r2SCAN+U gives MnBa2Cl6 (R-3, No. 148) a formation energy per atom of -2.46 eV per atom.

GGA-PBE gives MnHfP (Pnma, No. 62) a formation energy per atom of -1.00 eV per atom.

r²SCAN gives AuBaGe2Si (I4mm, No. 107) a formation energy per atom of -0.45 eV per atom.

r²SCAN predicts that YFe2O4 (R-3m) has a formation energy per atom of -2.36 eV per atom.